Simulation summary

PET-OMat-S (machine-learned potential) gives La2Pd4CuGa3 [P-4m2] an incompressibility of 95 GPa.

PET-OMat-S+D3(BJ) (machine-learned potential) gives Rb3K2LiBi2 [R-3m] an incompressibility of 13 GPa.

r2SCAN+D3(BJ) gives NbMo3S7Se [P3m1] an incompressibility of 58 GPa.

PET-OMat-S (machine-learned potential) predicts that Pt2Cu2Ga [R-3m] has an incompressibility of 150 GPa.

EAM (force field) predicts that Fe5Pd [P-3m1] has an incompressibility of 121 GPa.

PBEsol predicts that RhFe3 [Pmmn] (remark: doubtful) has an incompressibility of 182 GPa.

MACE-MPA-0 (machine-learned potential) predicts that Ba2NiAl [R3m] has an incompressibility of 13 GPa.

r2SCAN predicts that Ru2CuNiAl4 [P4mm] has an incompressibility of 181 GPa.

EAM (force field) predicts that Pd2CoNi4 [Imm2] has an incompressibility of 157 GPa.

PET-OMat-S (machine-learned potential) gives Ca2PdIrIn [Pnma] an incompressibility of 69 GPa.

EAM (force field) predicts that TaPd6Al [P4/mmm] has an incompressibility of 150 GPa.

PET-OMat-S (machine-learned potential) predicts that Na2BrI [P4/mmm] has an incompressibility of 15 GPa.

PBEsol predicts that K2InH5 [P4/mmm] has an incompressibility of 18 GPa.

r2SCAN predicts that CaSc2O4 [Fd-3m] has an incompressibility of 146 GPa.

SevenNet-l3i5 (machine-learned potential) gives PbNi2F6 [P-31m] an incompressibility of 75 GPa.

PET-MAD-S 1.6+D3(BJ) (machine-learned potential) predicts that Po3Bi2 [R-3m] has an incompressibility of 39 GPa.

PBEsol gives RbMgBiCl6 [P312] an incompressibility of 15 GPa.

PET-OMat-S (machine-learned potential) gives K3TeF [Pm-3m] an incompressibility of 20 GPa.

r2SCAN gives MgZrIrAl [F-43m] an incompressibility of 151 GPa.

SevenNet-l3i5 (machine-learned potential) predicts that EuMg5 [P6/mmm] has an incompressibility of 31 GPa.

PET-OMat-S (machine-learned potential) predicts that RbRuS2 [C2/c] has an incompressibility of 22 GPa.

r2SCAN predicts that MgGa2SiN4 [Pmm2] has an incompressibility of 183 GPa.

r2SCAN gives Re3Si [Fm-3m] (on the lattice of Ti3Si) an incompressibility of 208 GPa.

MACE-MPA-0 (machine-learned potential) gives Nb4Al2BC [P312] an incompressibility of 149 GPa.

PBEsol gives Li2GeSe3 [Cm] an incompressibility of 23 GPa.

MACE-MPA-0 (machine-learned potential) gives Cu2FeGaSe4 [I-42m] an incompressibility of 62 GPa.

r2SCAN gives Mg2SiSe4 [Fd-3m] an incompressibility of 67 GPa.

MACE-MPA-0 (machine-learned potential) predicts that In5Sn2 [C2/m] (remark: doubtful: it relaxed to a cell whose proportions differ from the given one's by over 8%) has an incompressibility of 34 GPa.

PBEsol gives RbScTe2 [P63/mmc] an incompressibility of 33 GPa.

rVV10 predicts that MoReS2Te2 [Cm] has an incompressibility of 48 GPa.

SevenNet-l3i5 (machine-learned potential) predicts that NiAu6In2 [C2/m] has an incompressibility of 110 GPa.

PET-OMat-S (machine-learned potential) gives SrCd3Ga2 [P6/mmm] (on the lattice of SrAg3Ga2) an incompressibility of 77 GPa.